{"compound": "HgBeTe₂", "space_group": "I4̄2d", "system": "carriers: holes", "method": "PBEsol, with HSE06's band energies", "full-matrix-element hole mobility along the axis where it is largest [cm²/(V s)]": 160, "hole mobility perpendicular to the c axis in a tetragonal, trigonal or hexagonal crystal [cm²/(V s)]": 160, "hole mobility parallel to the c axis of a uniaxial crystal [cm²/(V s)]": 160, "weighted mobility of holes [cm²/(V s)]": 63, "momentum scattering time of holes [fs]": 40, "magnitude of the Seebeck coefficient at a hole concentration of 10¹⁸ cm⁻³ in that model [μV K⁻¹]": 420}
{"compound": "zinc-blende boron phosphide", "system": "carriers: both", "method": "PBEsol, with HSE06's band energies", "full-matrix-element hole mobility along the axis where it is largest [cm²/(V s)]": 1100, "hole mobility weighted by the density-of-states effective mass to the power 3/2 [cm²/(V s)]": 940, "momentum scattering time of holes [fs]": 270, "magnitude of the Seebeck coefficient at a hole concentration of 10¹⁸ cm⁻³ in that model [μV K⁻¹]": 440, "acoustic scattering fraction of the p-type resistivity ρ_ac/ρ (nearest 5%) [%]": 55, "hole DOS effective mass from the HSE06 band structure [m₀]": 0.92}